{"formula": "Si₂₈B₆P₄O₇₅ model of BPSG with three B and two P for every 14 Si", "case": "reaction B-O + H2 → B-H + H-O of one molecule with one B-O bond, at one 1.35 Å bond of the attacked BO3 unit, selected for low transition-state energy, the leaving O bridging 1 B and 1 Si at an angle of 134°", "xc": "transition-state theory on r²SCAN+rVV10", "remark": "not checked against measurements; the glass is a bond-switching model; the highest of 2 saddles; the attacked bond doesn't fully break; no tunnelling or back reaction", "log₁₀(k_0/s⁻¹) at 900 °C, with the zero-point term absorbed into the prefactor k_0": 12.2}
{"formula": "underdense amorphous InGaZnO₄ of density 5.53 g/cm³", "case": "O atom (bonded to 2 In and 1 Ga; 2.69 Å from the defect) at an O vacancy holding one H (charge -1; as H on metal; the missing O was bonded to 3 In and 1 Zn; nearest metals In at 1.7 Å, Zn at 2.0 Å, In at 2.5 Å, In at 2.7 Å and In at 2.8 Å)", "xc": "LAK on r²SCAN geometries", "remark": "such values missed their lab check; a learned potential made the glass; it may ionize in a larger cell; metals trap two of the electrons, and in HSE06 such forms are almost never as stable as charge +1", "C_Q(¹⁷O) [MHz]": 4.72}
{"formula": "breakup of surface-bound CCCCC into adsorbed CCCC and a C adatom on the ruthenium/silicon-terminated (110) face of RuSi with the CsCl crystal structure", "xc": "optB88-vdW//rev-vdW-DF2", "remark": "not checked against measurements; the surface itself rearranges", "reaction energy E_rxn, non-interacting separate adsorbates [eV]": 0.18}
{"formula": "reaction Co(acac)* → Co(CH3C(O)CHC(CH2)O)* + H* on Al/Co-terminated CoAl(110)", "case": "acac: acetylacetonate", "xc": "r²SCAN+rVV10//rev-vdW-DF2", "remark": "this method puts whole depositions too far uphill; the energy of spin polarization is rev-vdW-DF2's; the program warned about an electronic state; the slab's lower magnetic state isn't used", "reaction energy E_rxn, non-interacting separate adsorbates [eV]": -0.34}
{"formula": "C₂H₄ on the siloxane-terminated α-quartz SiO₂(0001) surface", "case": "associative (non-dissociative) adsorption at 0.70 nm⁻²", "xc": "r²SCAN+rVV10", "net atoms-in-molecules (Bader) charge on the adsorbate [e]": 0.01, "E_vac(after adsorption) − E_vac(before adsorption) [eV]": -0.01}
{"formula": "gas-phase dissociation Rh(MeCp)2⁺ → Rh(MeCp)⁺ + MeCp", "xc": "ωB97M-V//ωB97X-D3(BJ)", "remark": "not checked against measurements", "0 K dissociation energy [eV]": 5.39}
{"formula": "4H-SiC", "sg": "P63mc", "case": "Mn on Si's site, 4H polytype, charge 0, spin 3/2, on the hexagonal site of Si, about C3v symmetry, nucleus: Si with 4 C at 1.88 to 1.89 Å, 3.09 Å from the atom with the most spin, mean of 6 alike", "xc": "PBEsol on HSE06 geometries", "remark": "may be spin-contaminated; the isotropic part lacks core polarization", "isotropic hyperfine interaction with the ²⁹Si nucleus [MHz]": -9.46, "²⁹Si dipolar hyperfine coupling T (A∥ = a_iso + 2T) [MHz]": -0.81}
{"formula": "aqueous [In(CH₄N₂S)(H₂O)₅]³⁺ ion", "case": "octahedral, singlet, ligand bound by 1 S; ligand, in any protonation state: thiourea", "xc": "B3LYP-D4/C-PCM with no outer waters", "highest harmonic frequency [cm^-1]": 3795}
{"formula": "amorphous ternary oxide containing indium and zinc in a mole ratio of 1 to 1", "case": "In atom (bonded to 5 O at 2.08 to 2.22 Å), melt-quench model no. 4, without defects", "xc": "HSE06 on r²SCAN geometries", "remark": "such values missed their lab check, which had only other elements; a learned potential made the glass", "C_Q(¹¹⁵In) [MHz]": 378}
{"formula": "amorphous In-Ga-Zn oxide (In:Ga:Zn = 5:1:3)", "case": "O atom (neighbours Ga at 1.83 Å (which has 5 O), In at 2.10 Å (5 O), In at 2.16 Å (4 O); 3.34 Å from the defect) at an O vacancy (charge 0; the missing O was bonded to 3 In and 1 Zn; nearest metals In at 1.7 Å, In at 1.8 Å, In at 2.7 Å, Zn at 2.7 Å and In at 3.6 Å)", "xc": "LAK with a full core hole on r²SCAN geometries", "remark": "such values missed their lab check; a learned potential made the glass", "O K-edge absorption onset shift relative to the same atom without the defect [eV]": -0.26, "shift of the intensity-weighted mean energy of the O K-edge absorption vs. the same atom with the defect absent [eV]": 0.02}
{"formula": "trititanium pentaoxide", "sg": "C2/m", "xc": "r²SCAN+rVV10//rev-vdW-DF2", "remark": "not checked against measurements", "formation free energy at 200 °C including harmonic vibrational contributions, with solid Ti and O₂ gas at 1 bar as reference states [eV per atom]": -2.993, "formation free energy at 300 °C including harmonic vibrational contributions, with solid Ti and O₂ gas at 1 bar as reference states [eV per atom]": -2.934, "formation free energy at 400 °C including harmonic vibrational contributions, with solid Ti and O₂ gas at 1 bar as reference states [eV per atom]": -2.875}
{"formula": "La on Mo's site in a stack of amorphous Al2O3 between Mo(110) electrodes", "case": "0.8 Å from the terminating plane of the electrode at interface 1, local bonding 3 Al + 10 Mo, density per area 8.9×10¹³ cm⁻²", "xc": "DFT-HSE06", "remark": "one site in one model; includes a wider rearrangement of the stack; only its sign was checked against measurements", "change in n-type Schottky barrier height, ΔSBH_n (positive with rising EWF) [eV]": -0.45}